Formula	Space group	Case	Theory	Remark	Result
4H-carborundum	-	(C$_\text{Si}$–C$_\text{Si}$) defect complex, lowest formation energy configuration for each q	DFT-r2SCAN	not checked against measurements	relaxation volume (charge +2, Fermi level at the valence band top) -14.7 Å³; relaxation volume (charge +2, Fermi level at the conduction band bottom) -14.0 Å³; slope of the formation energy with tensile biaxial strain in the (001) plane (charge +2, Fermi level at the valence band top) 281 meV/%; slope of the formation energy with tensile strain under uniaxial stress along [100] (charge +2, Fermi level at the valence band top, minimum over orientations) 57 meV/%; slope of the formation energy with tensile strain under uniaxial stress along [100] (charge +2, Fermi level at the valence band top, maximum over orientations) 181 meV/%
wurtzite GaN	P63mc	Mn on Ga's site next to interstitial F, in its lowest form at each charge	DFT-HSE06	not checked against measurements	relaxation volume (charge -1, Fermi level at the valence band top) 9.0 Å³; relaxation volume (charge -1, Fermi level at the conduction band bottom) 2.9 Å³; slope of the formation energy with tensile biaxial strain in the (001) plane (charge -1, Fermi level at the valence band top) -133 meV/%; slope of the formation energy with tensile strain under uniaxial stress along [100] (charge -1, Fermi level at the valence band top, minimum over orientations) -62 meV/%; slope of the formation energy with tensile strain under uniaxial stress along [100] (charge -1, Fermi level at the valence band top, maximum over orientations) -37 meV/%
diamond (carbon)	-	(B$_\text{C}$–O$_\text{C}$) defect complex, lowest formation energy configuration for each q	DD-r²SCAN	the spin is unsure	relaxation volume (charge -1, Fermi level at the valence band top) 5.6 Å³; relaxation volume (charge -1, Fermi level at the conduction band bottom) 4.7 Å³; slope of the formation energy with tensile biaxial strain in the (001) plane (charge -1, Fermi level at the valence band top, minimum over orientations) -335 meV/%; slope of the formation energy with tensile biaxial strain in the (001) plane (charge -1, Fermi level at the valence band top, maximum over orientations) -205 meV/%; slope of the formation energy with tensile strain under uniaxial stress along [110] (charge -1, Fermi level at the valence band top, minimum over orientations) -209 meV/%; slope of the formation energy with tensile strain under uniaxial stress along [110] (charge -1, Fermi level at the valence band top, maximum over orientations) 6 meV/%
corundum (aluminium oxide)	-	(Cl$_\text{O}$–Zn$_\text{Al}$) defect complex, lowest formation energy configuration for each q	DFT-r2SCAN	not checked against measurements	relaxation volume (charge 0) 16.0 Å³; slope of the formation energy with tensile biaxial strain in the (001) plane (charge 0) -416 meV/%; slope of the formation energy with tensile strain under uniaxial stress along [100] (charge 0, minimum over orientations) -161 meV/%; slope of the formation energy with tensile strain under uniaxial stress along [100] (charge 0, maximum over orientations) -126 meV/%
monoclinic HfO2	P21/c	Mg on Hf's site next to S on O's site, in its lowest form at each charge	DFT-r2SCAN	not checked against measurements	relaxation volume (charge +2, Fermi level at the valence band top) 6.9 Å³; relaxation volume (charge +2, Fermi level at the conduction band bottom) 8.6 Å³; slope of the formation energy with tensile biaxial strain in the (001) plane (charge +2, Fermi level at the valence band top) -148 meV/%; slope of the formation energy with tensile strain under uniaxial stress along [100] (charge +2, Fermi level at the valence band top) -14 meV/%
rutile SnO2	P42/mnm	interstitial Co, in the lowest form on its migration path	DFT-r2SCAN	not checked against measurements	relaxation volume (charge +3, Fermi level at the valence band top) 6.7 Å³; relaxation volume (charge +3, Fermi level at the conduction band bottom) 32.4 Å³
rhombohedral LaAlO3	R-3c	Ca on La's site next to Hf on Al's site, in its lowest form at each charge	DD-r²SCAN	rough, as the host's stress is far from linear; depends on the cell's size; not checked against measurements	relaxation volume (charge 0) 12.9 Å³; slope of the formation energy with tensile biaxial strain in the (001) plane (charge 0) -119 meV/%; slope of the formation energy with tensile strain under uniaxial stress along [100] (charge 0, minimum over orientations) -59 meV/%; slope of the formation energy with tensile strain under uniaxial stress along [100] (charge 0, maximum over orientations) 5 meV/%
m-zirconium oxide	-	(N$_\text{O}$–Nb$_\text{Zr}$) defect complex, lowest formation energy configuration for each q	DD-r²SCAN	not checked against measurements	relaxation volume (charge 0) -2.5 Å³; slope of the formation energy with tensile biaxial strain in the (001) plane (charge 0) 73 meV/%; slope of the formation energy with tensile strain under uniaxial stress along [100] (charge 0) 16 meV/%
tantalum trialuminide	I4/mmm	(N$_\text{i}$–Va$_\text{Al}$) defect complex, Al vacancy at Wyckoff 2b, D0_22 structure	DFT-r2SCAN	-	relaxation volume (256-site supercell) 2.6 Å³; distance from the defect atom to the nearest Al atom 1.98 Å; distance from the N defect atom to the center of the vacant site 1.93 Å; Bader charge of the N defect atom -2.29 e
periclase (magnesium monoxide)	-	vanadium-for-magnesium substitution, lowest formation energy configuration for each q	DD-r²SCAN	not checked against measurements	relaxation volume (charge +1, Fermi level at the valence band top) 0.6 Å³; relaxation volume (charge +1, Fermi level at the conduction band bottom) 11.0 Å³
ordered Hf$_{0.5}$Zr$_{0.5}$O$_2$	Pc	(W$_\text{Hf}$–Y$_\text{Hf}$) defect complex, ordered alloy, ground-state structure in each charge state	DFT-HSE06	not checked against measurements	relaxation volume (charge -1, Fermi level at the valence band top) 4.5 Å³; relaxation volume (charge -1, Fermi level at the conduction band bottom) 2.8 Å³
zinc-blende ZnS	F-43m	interstitial N, in the lowest form on its migration path	DFT-HSE06	a rival form or path lies close; not checked against measurements	relaxation volume (charge -1, Fermi level at the valence band top) 11.9 Å³; relaxation volume (charge -1, Fermi level at the conduction band bottom) 1.8 Å³